{"compound": "C54 TiGe2", "method": "DFT (r2SCAN)", "ρ [g/cm3]": 6.71, "formation energy with respect to competing phases [meV atom⁻¹]": 52, "Fermi-level density of states [per eV per atom]": 0.33, "expt.": "density 6.69 g/cm³ (TiSi2 type, X-ray)"}
{"compound": "Na3CaCrRe3B8P16", "space_group": "R3m", "system": "temperature: 300", "method": "Boltzmann equation in r²SCAN", "average κL at 300 K (BTE, r2SCAN) [W m⁻¹ K⁻¹]": 15.92, "lattice thermal conductivity along the least conductive direction at 300 K (r2SCAN) [W m⁻¹ K⁻¹]": 4.28, "r2SCAN anisotropy ratio (max/min) of the lattice thermal conductivity κL at 300 K": 5.1, "mean fractional phonon linewidth ⟨Γ/ω⟩ at T = 300 K from r²SCAN [%]": 0.4}
{"compound": "YTc3Si2 (yttrium technetium silicide)", "space_group": "Cccm", "method": "r²SCAN+rVV10", "remark": "the magnetic order is undecided", "maximum on-site magnetic moment [μ_B]": 0.37, "saturation magnetisation μ_0M_s [T]": 0.00, "modulus of the electron spin polarization P(EF) [%]": 0.00, "energy of the lowest non-ferromagnetic order relative to the ferromagnetic state [meV per magnetic atom]": -2}
{"compound": "CaNbO3", "space_group": "Pnma", "system": "compare: mixture", "method": "BEEF-vdW against the same mixture relaxed again", "BEEF-vdW decomposition energy ΔEd (compound minus competing-phase mixture) [meV atom⁻¹]": 62}